Computed values

According to RPBE, a single In adatom on bare TiC(100) (unreacted with the surface) (remark: the same calculation in r2SCAN+rVV10 missed its lab check) has an adsorption energy relative to the isolated gas-phase atom (positive = exothermic) of 1.63 eV.
According to rev-vdW-DF2, the band of the bend of OH bonded to Hf and Si (the lower in wavenumber of 2 such; one mode per cell) at the reacting site before the step Hf-O-H* + ZnEt2 → Hf-O-ZnEt* + C2H6 (earlier: HfCl4 binds at O-H and loses Cl as HCl, then H2O replaces the grafted group's Cl with OH, releasing HCl (three times)) on α-cristobalite SiO2(101) with 4.9 single silanols per nm² (1.6 nm² cell) (remark: such values missed their lab check in r2SCAN+rVV10; less sure, as it couples to atoms that were held) has a harmonic wavenumber of 498 cm-1.
According to r2SCAN on HSE06 geometries, a substitutional vanadium impurity at the Ga site in InGaZnO4 [P2/m] (Ga and Zn ordered in rows, charge 0, spin 1, about Cs symmetry, nucleus: Zn with 4 O at 1.98 to 2.00 Å, 3.18 Å from the atom with the most spin, mean of 2 alike) (remark: the isotropic part lacks core polarization) has a ⁶⁷Zn Fermi contact parameter a of 5.73 MHz and a ⁶⁷Zn dipolar hyperfine coupling T (A∥ = a_iso + 2T) of 0.16 MHz.
At the HISS + one-dimensional multiphonon theory with HSE06 coupling level, the H interstitial in quartz-type GeO2 (spin-polarized, total moment 1 μB at charge state 0 and 0 μB at charge state -1) (remark: one charge is never the lowest (negative U); one vibration describes it poorly; other routes probably dominate; depends on where the coupling is taken; such values missed their lab check badly, and real capture can be far faster) shows a direct non-radiative multiphonon capture cross-section for holes at 300 K, defect initially in charge state -1 of 1.7e-22 cm².
According to RPBE on r2SCAN geometries, vacancy-assisted Ta migration in IrSi [Pnma] (substitutional on the Ir site, paired with an Ir vacancy, b < a < c setting) (remark: not checked against measurements; an upper bound; activation energies built on it missed their lab check) has an activation energy for migration in the [010] direction of 2.97 eV, an upper bound on Em for in-plane migration in (100) of 3.28 eV, an upper bound on the barrier to 3D long-range migration, Em of 3.39 eV and a highest transition-state energy among the impurity hops, referenced to the ground-state impurity–vacancy complex of 2.94 eV.
At the HSE06 ΔSCF on r2SCAN geometries level, a substitutional C impurity at the O site complexed with a substitutional Zr impurity at the Al site in α-Al2O3 [R-3c] (charge +1, atom: O with 3 Al at 1.81 to 2.11 Å and 1 Zr at 1.98 Å, 2.0 Å from the defect) (remark: such values missed their lab check) shows an O 1s BE shift vs. pristine crystal of 0.24 eV.
At the PW6B95-D3(BJ) on a saddle from the learned potential OrbMol-v2 level, the gas-phase oxidative addition Cu(hfac) + HI → CuH(hfac)I (hfac: hexafluoroacetylacetonate) (remark: not checked against measurements; DFT didn't confirm this saddle) shows a transition-state electronic energy relative to the separated reactants, triplet path of 196.8 kJ/mol.
At the r2SCAN+rVV10 level, Ta(NtBu)(NEt2)3 adsorbed on hydroxylated rutile SnO2(110), with 4.7 terminal OH and 4.7 bridging OH per nm² (coverage 0.58 per nm², intact) (remark: the gap nearly closes, so it's sensitive to the cell and method; at best metastable, as a reacted form is lower in r2SCAN+rVV10) shows a length of the shortest O-H···N H-bond, measured from the surface H atom to the acceptor of 1.83 angstrom, a largest adsorption-induced change in Ta-N bond length of 0.052 angstrom and a largest adsorption-induced change in C-N bond length of 0.014 angstrom.
At the r2SCAN level, one Br atom captured by the Ta monovacancy in Ta2N [P-31m] (Br coordinated by 7 Ta and 4 N) (remark: rough, from a coarse k-mesh) shows a relaxation volume of 6.4 Å^3.
According to rev-vdW-DF2//r2SCAN+rVV10, the reaction Ga* + 3 F* + 2 HI(g) → GaFI2(g) + 2 HF(g) at the added Ga atom (originally bonded to 6 F) on GaF3(01-12) with one added GaF3 unit (2.01 nm² cell) (remark: r2SCAN+rVV10 missed its lab check on which materials etch) has a total reaction energy per atom removed of 0.97 eV.
At the HISS level, missing O atom with N added, near the boundary of amorphous ZrO2 on amorphous SiO2 (1.2 Å into the a-ZrO2 from interface 1) (remark: one site in one model; a metastable level in HSE06; the defect moves or rebonds away from this site; includes a wider rearrangement of the stack; an unsure charge correction; the same calculation in HSE06 missed its lab check) shows a +4/+3 CTL referenced to the VBM of amorphous ZrO2 of 3.81 eV and a +3/+2 CTL referenced to the VBM of amorphous ZrO2 of 2.76 eV.
At the r2SCAN level, vanadium at the Σ19 (116)[1-10] symmetric tilt boundary of body-centered cubic Mo (solute swapped for a Mo atom 3.7 Å from the plane of the boundary, one per 0.61 nm² of boundary area) (remark: this method missed its lab check) shows a dopant or impurity segregation energy, bulk Mo substitutional site as zero (negative if trapped) of 0.07 eV.
At the r2SCAN with a full core hole level, an O atom (neighbours Zn at 1.89 Å (which has 3 O), Ga at 1.90 Å (5 O), In at 2.12 Å (6 O)) in amorphous oxide with a metal composition of In:Ga:Zn = 2:1:3 (pristine structure from quench run 7, 1 eV line broadening, absolute energy scale set by the measured peak of ZnO) (remark: not checked against measurements; a learned potential made the glass) shows an O K-edge absorption intensity at the top of peak 1 of 4 (as a cross section) of 1.08 Mb, an absolute height of the 2nd of 4 peaks in the oxygen K-edge absorption spectrum of 0.65 Mb, a σ_peak (O K-edge XAS, peak 3 of 4) of 0.79 Mb and a σ_peak (O K-edge, peak 4 of 4) of 0.37 Mb.
At the HSE06-D3(BJ)//r2SCAN+rVV10 level, the etch reaction InF3(s) + CH3CN(g) → InF3(CH3CN)(g) of bulk solid InF3 [R-3c] (remark: only r2SCAN+rVV10 has a lab check's verdict) shows a total reaction energy per atom removed of 2.19 eV.
According to r2SCAN-D4//ωB97X-D3(BJ), the homogeneous gas-phase protolytic reaction between ReF6 and N2H4 producing Re(NH2NH)F5 and HF (remark: the same calculation in ωB97M-V missed its lab check on transition metals' reaction enthalpies; spin-contaminated; strong spin-orbit coupling is left out) has a molar reaction enthalpy ΔrH at T = 298 K of -79.3 kJ/mol.
According to LAK ΔSCF on r2SCAN geometries, an In atom (neighbours O at 2.14, 2.15, 2.19 and 2.25 Å; H at 1.76 Å; nearest metal Ga at 3.22 Å; 1.76 Å from the defect) at an O vacancy holding one H (charge -1; as H on metal; the missing O was bonded to 1 In, 1 Ga and 1 Zn; nearest metals Zn at 1.7 Å, Ga at 1.9 Å, In at 2.6 Å, Ga at 3.0 Å and Ga at 3.4 Å) in amorphous oxide with a metal composition of In:Ga:Zn = 1:2:1 (remark: not checked against measurements; a learned potential made the glass; it may ionize in a larger cell; metals trap two of the electrons, and in HSE06 such forms are almost never as stable as charge +1; without the cell's charged background, about 0.2 eV higher per unit of positive charge) has an In 3d core-level binding energy shift relative to the In average in the defect-free film of -0.13 eV.
According to PBEsol, polar orthorhombic (Pca21) HfO2 with Y on 12.5% of the cation sites, Ti on 6.25% of the cation sites and compensating vacancies on 3.12% of the O sites (stress-free, one quasi-random Hf26Y4Ti2O62 cell, uniform polarization reversal with the polar and spacer layers swapping roles) (remark: not checked against measurements; the polar phase is strongly distorted) has a ferroelectric switching energy barrier of 55.9 meV per formula unit, an end-point energy difference of the switching path (final minus initial) at fixed dopant arrangement of 48.6 meV per formula unit and a switched charge density along c divided by two (Ps) of 40.4 μC/cm².
According to r2SCAN+rVV10, Li-Sc co-doped wurtzite ZnO with 16.7% Li and 16.7% Sc on the cation sites (σ = 0, Zn32Li8Sc8O48 SQS (one configuration), homogeneous P reversal, wurtzite → h-BN-like → inverted wurtzite) has a mean distance moved by the anions relative to the cations of 0.954 angstrom and a Z* of an anion averaged over its travel of -1.99 e.
At the rev-vdW-DF2 level, CH3O on Ti5Si3(0001) with mixed Si/Ti termination (supercell area of 1.44 nm²) (remark: the surface itself rearranges; the program warned about an electronic state) shows a WF at 9.7 per nm² of 2.82 eV and an average QTAIM (Bader) charge per adsorbate at 9.7 nm⁻² of -0.69 e.
According to ωB97M-V/SMD//B3LYP-D4, the aqueous GaCl2(H2O)-NHGa(OH)2(H2O) + F⁻ reaction (Ga–N cleavage, GaN cluster model) (3 added explicit waters, c(etchant) = 1 mol/L, via initial addition of the new group to the metal) (remark: this method missed its lab check; the change with temperature is unreliable; the metal has fewer neighbors than in many solids, so may react far more easily than its film; the metal may hold too few waters; ωB97M-V's barriers on metals are below measured ones; forms with a further bridge, which can be much lower, were left out) has a Gibbs free energy barrier at 80 °C (largest rise from the reactants or any preceding minimum) of 57.7 kJ/mol and a per-bond log10 TST rate (rate in s⁻¹) for 1 M etchant at T = 80 °C of 4.3.
At the r2SCAN+rVV10 level, one Ar atom in amorphous MgSiO3 (at one cell's lowest site, centred 2.56 Å from the nearest atom of the undisturbed glass, closest contact Ar to Mg 2.56 Å) (remark: not checked against measurements; a learned potential made the glass; bonds of the glass change) shows a solution energy E_sol (gas-phase reference, negative = bound) of 0.26 eV and a zero-point vibrational energy (ZPVE) correction to the solution energy of 0.03 eV.
According to RPBE on rescaled rev-vdW-DF2 geometries, Sb-substituted C54-TiSi2(131) (one Ti site, 4.6 Å below the Si/Ti-terminated surface) (lattice parameters a < b < c) (remark: the same calculation in rev-vdW-DF2 missed its lab check on pure metals) has a reaction energy of Sb-for-Ti substitution by SbH3 gas, with 3/2 H2(g) and solid Ti as by-products of 3.47 eV.
According to LC-ωPBE-D3(BJ)/SMD//B3LYP-D4, Ga–O scission in Ga2O3 by NH2OH(aq) (attacking atom: O, cluster model: Ga(OH)2(H2O)-OGa(OH)2(H2O)) (3 added explicit waters, c(etchant) = 1 mol/L, via initial addition of the new group to the metal) (remark: this method missed its lab check; the metal has fewer neighbors than in many solids, so may react far more easily than its film; the metal may hold too few waters; ωB97M-V's barriers on metals are below measured ones; forms with a further bridge, which can be much lower, were left out) has a Gibbs free energy barrier at 25 °C (largest rise from the reactants or any preceding minimum) of 29.3 kJ/mol and a per-bond log10 TST rate (rate in s⁻¹) for 1 M etchant at T = 25 °C of 7.7.
According to PBEsol on rescaled r2SCAN geometries, one He atom captured by the Ta monovacancy in TaC [Fm-3m] (remark: not checked against measurements) has a log10 of the vacancy-to-host-atom ratio at which half of the helium is trapped at 100 °C of -68.3, a log10 of the vacancy-to-host-atom ratio at which half of the helium is trapped at 400 °C of -38.0 and a log10 of the vacancy-to-host-atom ratio at which half of the helium is trapped at 800 °C of -23.9.